Simulation summary

RPBE predicts that MnFeCoNi2 (Pm) (1 + 1 superlattice) has a mean density of states in a window of roughly ±0.4 eV centred on E<sub>F</sub> of 1.176 states/eV per atom, a spin polarisation near the Fermi level of -31.89 % and a maximum local spin moment of 3.107 μB.

PBE+D3(BJ) gives a freestanding sheet of ordered HfNI<sub>0.5</sub>Br<sub>0.5</sub> (bilayer, one layer rotated by 180°, I directly above N) (remark: doubtful) an electron affinity of 4.7 eV.

DFT-PBE gives intermetallic TiTaRu<sub>2</sub> (P4/mmm) a theoretical band gap of 0.0 eV.

DFT (LDA) gives NbMoCr2Al2C2 (P3m1) (2 + 2 superlattice) a density ρ of 6.383 g/cm3, a mean nearest-neighbor separation of 2.162 Å, a lattice parameter a of 2.928 Å, a lattice constant c of 25.99 Å, a mean bond length at the Nb site for 3-fold coordination of 2.151 Å and a mean bond length at the Mo site for 3-fold coordination of 2.095 Å.

DFT-PBE predicts that ordered Sn<sub>0.25</sub>Ge<sub>0.25</sub>Si<sub>0.5</sub>O<sub>2</sub> (Pm) (2/2 superlattice) has a conduction-band effective mass of 0.33 m₀.

PET-MAD-S 1.6 (machine-learned potential) gives NbV<sub>2</sub>CN<sub>2</sub> (Amm2) a ΔH<sub>f</sub> of -0.8 eV atom⁻¹.

DFT-r2SCAN gives a freestanding sheet of Sb<sub>2</sub>Te<sub>3</sub> (bilayer, one layer rotated by 180°, Te directly above Te) a VBM depth below vacuum of 4.8 eV.

DFT-PBE gives ordered Si<sub>0.5</sub>Ge<sub>0.5</sub> (Pmma) (2/2 superlattice) a cell volume per atom of 22 Å^3/atom.

r²SCAN+D4 predicts that a freestanding sheet of indium telluride InTe (bilayer, one layer rotated by 180°, Te directly above Te) has a bilayer binding energy of 0.104 J m-2.

LDA+U gives a freestanding sheet of cobalt bromide CoBr<sub>2</sub> a VBM depth below vacuum of 6.7 eV.

PET-OMAD-S (machine-learned potential) predicts that In<sub>6</sub>AsPSb<sub>4</sub> (P3m1) (1/1 superlattice) has an elastic stiffness coefficient c<sub>44</sub> of 19.23 GPa.

DFT (LDA) predicts that a freestanding sheet of platinum selenide PtSe<sub>2</sub> (bilayer, 180° twist, Se above subsurface Se) has a bilayer binding energy of 0.283 J m-2.